Simulation summary

r2SCAN run on Si4O5N2 on Si(001), Si dangling bond (backed by three Si, a centre of the Pb family) near the interface, 0.9 Å into the Si from interface 1, total charge 0, reaction: Si• + H2 → Si-H + H (remark: one path at one site in one model; the released atom ends up bonded, not free; the same calculation in HSE06 missed its lab check) finished: energy of the transition state relative to the neutral dangling bond alone and H2 in the gas = 0.86 eV, energy of the final state relative to the neutral dangling bond alone and H2 in the gas = 0.55 eV, reaction energy from separated reactants to separated products = 1.47 eV
RPBE run on near-interface N-Ga3 dangling bond for Si3N4 on GaN(1-100), 1.0 Å into the GaN from interface 2, total charge 0, reaction: N• + H2 → N-H + H (remark: one path at one site in one model; a doubtful saddle; no saddle lies above both ends; more than one step, with one saddle converged; not checked against measurements) finished: energy of the transition state relative to the neutral dangling bond alone and H2 in the gas = 1.40 eV
RPBE run on Si dangling bond backed by two C and one N near the nitrided SiO2/4H-SiC(11-20) interface, 0.6 Å into the 4H-SiC from interface 1, total charge 0, reaction: Si• + H2 → Si-H + H (remark: one path at one site in one model; a doubtful saddle; no saddle lies above both ends; the same calculation in HSE06 missed its lab check) finished: energy of the transition state relative to the neutral dangling bond alone and H2 in the gas = 1.15 eV
HSE06 run on near-interface N dangling bond back-bonded to two Ga and one Al for Si3N4 on polar Al0.25Ga0.75N faces, 1.0 Å into the Al0.25Ga0.75N from interface 2, the N face, (000-1), of Al0.25Ga0.75N against Si3N4, total charge 0, reaction: N• + H2 → N-H + H (remark: one path at one site in one model; the dangling bond's spin starts on another atom; the bonds that change differ from those named; the released atom ends up bonded, not free; an end point may not be fully relaxed; more than one step, with one saddle converged; not checked against measurements) finished: energy of the transition state relative to the neutral dangling bond alone and H2 in the gas = 0.76 eV
r2SCAN+rVV10 run on an N dangling bond (backed by three Ga) near the interface of Al2O3 on GaN(0001), 1.0 Å into the GaN from interface 2, the N face, (000-1), of GaN against Al2O3, total charge 0, reaction: N• + H2 → N-H + H (remark: one path at one site in one model; not checked against measurements) finished: energy of the transition state relative to the neutral dangling bond alone and H2 in the gas = 0.35 eV, energy of the final state relative to the neutral dangling bond alone and H2 in the gas = -0.15 eV, reaction energy from separated reactants to separated products = -0.14 eV
RPBE run on Ga dangling bond with two As and one O back-bond near the Al2O3/cation-terminated In0.5Ga0.5As(001) interface, 0.5 Å into the In0.5Ga0.5As from interface 2, the lower cation-terminated (001) face of In0.5Ga0.5As against Al2O3, total charge 0, reaction: Ga• + H2 → Ga-H + H (remark: one path at one site in one model; the released atom ends up bonded, not free; no saddle lies above both ends; not checked against measurements) finished: energy of the transition state relative to the neutral dangling bond alone and H2 in the gas = 1.40 eV
LC-ωPBE run on Si3≡C• dangling bond near the Al2O3/4H-SiC(0001) interface, 1.0 Å into the 4H-SiC from interface 2, the C face, (000-1), of 4H-SiC against Al2O3, total charge 0, reaction: among the atoms of C• + H2, a step that breaks C-H and Al-H and forms C-H, Al-H and Al-H (remark: one path at one site in one model; a more direct path may be much lower; the dangling bond's spin starts on another atom; an end point may not be fully relaxed; more than one step, with one saddle converged; the same calculation in HSE06 missed its lab check) finished: energy of the transition state relative to the neutral dangling bond alone and H2 in the gas = 1.60 eV
HISS run on silicon dangling bond with two O back-bonds and one Si back-bond near the SiO2/Si(111) interface, 1.4 Å into the amorphous SiO2 from interface 1, total charge 0, reaction: Si• + H2 → Si-H + H (remark: one path at one site in one model; the released atom ends up bonded, not free; an end point may not be fully relaxed; more than one step, with one saddle converged; the same calculation in HSE06 missed its lab check) finished: energy of the transition state relative to the neutral dangling bond alone and H2 in the gas = 0.74 eV
LC-ωPBE run on Ge dangling bond backed by two Si and one Ge near the interface of SiO2 on relaxed Si0.5Ge0.5(001), 0.5 Å into the Si0.5Ge0.5 from interface 2, total charge 0, reaction: Ge• + H2 → Ge-H + H (remark: one path at one site in one model; the released atom ends up bonded, not free; the same calculation in HSE06 missed its lab check) finished: energy of the transition state relative to the neutral dangling bond alone and H2 in the gas = 1.36 eV, energy of the final state relative to the neutral dangling bond alone and H2 in the gas = -0.13 eV, reaction energy from separated reactants to separated products = 1.09 eV
r2SCAN+rVV10 run on Si dangling bond back-bonded to two Si atoms and one O atom near the interface of the HfO2/nitrided SiO2/Si(001) stack, 0.4 Å into the Si from interface 4, the lower (001) face of Si against SiO2, total charge 0, reaction: Si• + H2 → Si-H + H (remark: one path at one site in one model; the released atom ends up bonded, not free; more than one step, with one saddle converged; the same calculation in HSE06 missed its lab check) finished: energy of the transition state relative to the neutral dangling bond alone and H2 in the gas = 0.84 eV
RPBE run on an N dangling bond (backed by two Ga and one Al) near the interface of Al2O3 on Al0.25Ga0.75N(0001), 1.1 Å into the Al0.25Ga0.75N from interface 2, the N face, (000-1), of Al0.25Ga0.75N against Al2O3, total charge 0, reaction: N• + H2 → N-H + H (remark: one path at one site in one model; a doubtful saddle; no saddle lies above both ends; not checked against measurements) finished: energy of the transition state relative to the neutral dangling bond alone and H2 in the gas = 1.27 eV